With PET-OMat-S (machine-learned potential), we obtain for orthorhombic MgSn₂Se₃ in Immm, no. 71 a heat of formation of -0.66 eV/atom.
Calculations on Zr2FeSi3 in P63/mmc with r2SCAN yield a volume per atom of 14.5 Å³/atom.